## AgBSe₂ (I4̄2d, No. 122)
full matrix elements in PBEsol, on HSE06's bands results
μn computed using full matrix elements: 210 cm²/(V s)

## LiNbO3-type ZnGeO₃ (R3c, No. 161)
full matrix elements in PBEsol, on HSE06's bands results
μn computed using full matrix elements: 270 cm²/(V s)

## ZnAlSbTe (R3m)
full matrix elements in PBEsol, on HSE06's bands results
μn computed using full matrix elements: 1400 cm²/(V s)

## delafossite AlCuO₂ (R3̄m, No. 166)
full matrix elements in PBEsol, on HSE06's bands results
μn computed using full matrix elements: 150 cm²/(V s)

## Cd2SiS4 (I-42m)
full matrix elements in PBEsol, on HSE06's bands results
μn computed using full matrix elements: 160 cm²/(V s)
full-matrix-element hole mobility: 24 cm²/(V s)

## diamond cubic Si (Fd-3m)
full matrix elements in PBEsol, on HSE06's bands results
μn computed using full matrix elements: 1500 cm²/(V s)

## Al₅As₃Se₃ (Cm, No. 8), carriers: both
full matrix elements in PBEsol, on HSE06's bands results
μn computed using full matrix elements: 250 cm²/(V s)
full-matrix-element hole mobility: 9 cm²/(V s)

## InGaTe3 (Cc)
full matrix elements in PBEsol, on HSE06's bands results
μn computed using full matrix elements: 190 cm²/(V s)
full-matrix-element hole mobility: 160 cm²/(V s)

## CdSiP2 (I-42d)
full matrix elements in PBEsol, on HSE06's bands results
μn computed using full matrix elements: 550 cm²/(V s)
full-matrix-element hole mobility: 340 cm²/(V s)

## SrZnO2 (Pnma)
full matrix elements in PBEsol, on HSE06's bands results
μn computed using full matrix elements: 120 cm²/(V s)

## zinc-blende AlAs (F-43m)
full matrix elements in PBEsol, on HSE06's bands results
μn computed using full matrix elements: 500 cm²/(V s)

## Ir₂CaP₂ (P3₂21, No. 154)
full matrix elements in PBEsol, on HSE06's bands results
remark: not converged
μn computed using full matrix elements: 52 cm²/(V s)
full-matrix-element hole mobility: 58 cm²/(V s)

## CdI2-type SnSe₂
full matrix elements in PBEsol, on HSE06's bands results
μn computed using full matrix elements: 90 cm²/(V s)

## ErLiCl₄ (P2/c, No. 13)
full matrix elements in PBEsol, on HSE06's bands results
μn computed using full matrix elements: 4 cm²/(V s)

## CaMg2Sb2 (P-3m1)
full matrix elements in PBEsol, on HSE06's bands results
μn computed using full matrix elements: 140 cm²/(V s)
full-matrix-element hole mobility: 210 cm²/(V s)

## InAlN2 (Pmc21)
full matrix elements in PBEsol, on HSE06's bands results
μn computed using full matrix elements: 800 cm²/(V s)

## Sr2SnSe2S2 (Ama2)
full matrix elements in PBEsol, on HSE06's bands results
μn computed using full matrix elements: 58 cm²/(V s)
full-matrix-element hole mobility: 7 cm²/(V s)

## AlGeO3 (P-31m)
full matrix elements in PBEsol, on HSE06's bands results
μn computed using full matrix elements: 160 cm²/(V s)

## zircon (ZrSiO₄), carriers: electrons
full matrix elements in PBEsol, on HSE06's bands results
μn computed using full matrix elements: 5 cm²/(V s)

## ZnMg₂O₃ (P3̄m1, No. 164)
full matrix elements in PBEsol, on HSE06's bands results
μn computed using full matrix elements: 190 cm²/(V s)

## AgCuGa2O4 (P-6m2)
full matrix elements in PBEsol, on HSE06's bands results
μn computed using full matrix elements: 210 cm²/(V s)

## InZn₂AgTe₄ (I4̄2m, No. 121)
full matrix elements in PBEsol, on HSE06's bands results
μn computed using full matrix elements: 2200 cm²/(V s)

## CdIn2S4 (Fd-3m)
full matrix elements in PBEsol, on HSE06's bands results
μn computed using full matrix elements: 550 cm²/(V s)

## ZnBaO₂ (P3₁21, No. 152)
full matrix elements in PBEsol, on HSE06's bands results
μn computed using full matrix elements: 65 cm²/(V s)